{"formula": "chromium tantalum carbide (Cr2Ta2C3)", "sg": "C2/m, #12", "xc": "BLYP", "remark": "doubtful: it includes the strain energy of another functional's geometry", "E_f [eV atom⁻¹]": -0.41}
{"formula": "magnesium zirconium tin oxide (Mg2ZrSnO6)", "sg": "R3, #146", "xc": "r2SCAN meta-GGA", "E_f [eV atom⁻¹]": -2.90}
{"formula": "Hf2Co3Ge", "sg": "P63/mmc", "xc": "SevenNet-0 (machine-learned potential)", "E_f [eV atom⁻¹]": -0.55}
{"formula": "chromium gold telluride (CrAuTe4)", "sg": "P2/m, #10", "xc": "DFT (PBEsol)", "E_f [eV atom⁻¹]": -0.12}
{"formula": "intermetallic Au2Ag3", "sg": "P2/m, #10", "xc": "SCAN", "remark": "doubtful: it includes the strain energy of another functional's geometry", "E_f [eV atom⁻¹]": -0.07}
{"formula": "ZnInGaSe2Te2", "sg": "C2, #5", "xc": "DFT (PBEsol)", "E_f [eV atom⁻¹]": -0.44}
{"formula": "VNO5", "sg": "P4/nmm", "xc": "rev-vdW-DF2", "E_f [eV atom⁻¹]": -1.06}
{"formula": "intermetallic LuIn2", "sg": "P6/mmm, #191", "xc": "r2SCAN meta-GGA", "E_f [eV atom⁻¹]": -0.42}